Task: estimate the r²SCAN result for InSbTe$_3$ (space group R3m).
Answer: r2SCAN-calculated ε$_{inf}$ 16.38

Task: estimate the r²SCAN result for LiBC (space group P6$_3$/mmc).
Answer: κ$_L$ along a at 300 K (BTE, r2SCAN) 128.79 W/m·K, b-axis lattice thermal conductivity at 300 K from the Boltzmann transport equation with r2SCAN 128.79 W/m·K, phonon thermal conductivity along the c axis at 300 K from r2SCAN Boltzmann transport calculations 27.08 W/m·K, phonon MFP at 50% of cumulative κ$_L$ at 300 K from the Boltzmann transport equation with r2SCAN 40.3 nm, isotope-pure κ$_{ph}$ at T = 300 K, averaged over directions (BTE, r2SCAN) 107.67 W/m·K and Γ$_{4ph}$/Γ$_{total}$ of heat-carrying phonons at 300 K (r2SCAN, BTE) 11.1 %

Task: estimate the linear response in r²SCAN result for Sc$_8$Se$_3$S$_4$ (space group C2/m).
Answer: λ$_{ep}$ 0.40

Task: estimate the strained cells' stresses (r²SCAN) result for Sc$_2$WO$_6$ (space group P4$_2$/mnm).
Answer: longitudinal modulus M passed to AMSET 327 GPa

Q: What does r²SCAN give for CdZn2S3 (space group Imm2) (temperature: 300)?
A: The r2SCAN-BTE phonon thermal conductivity at 300 K, maximised over all directions is 13.91 W/m·K, the isotope-pure κ$_{ph}$ at T = 300 K, averaged over directions (BTE, r2SCAN) is 13.71 W/m·K, the Γ$_{4ph}$/Γ$_{total}$ of heat-carrying phonons at 300 K (r2SCAN, BTE) is 17.5 %, the phonon MFP at 50% of cumulative κ$_L$ at 300 K from the Boltzmann transport equation with r2SCAN is 201.3 nm, the κ$_L$ along a at 300 K (BTE, r2SCAN) is 13.91 W/m·K and the b-axis lattice thermal conductivity at 300 K from the Boltzmann transport equation with r2SCAN is 11.91 W/m·K.

Task: estimate the r²SCAN result for a (3 1 1)-oriented YC surface (space group Fm$\bar{3}$m).
Answer: vacuum work function 2.76 eV

Task: estimate the Boltzmann equation in the hybrid HSE06 result for α-Cu(IO$_3$)$_2$ (remark: without scattering by spins).
Answer: max/min LTC anisotropy at 300 K (DFT-HSE06 + BTE) 1.87, smallest eigenvalue of κ$_{lat}$ (HSE06, phonon BTE, T = 300 K) 0.95 W/m·K and average lattice thermal conductivity at 300 K (HSE06) 1.28 W/m·K

Task: estimate the r²SCAN result for Sr$_3$Cd$_{11}$ (space group Immm).
Answer: G 18 GPa and elastic modulus (E) 48 GPa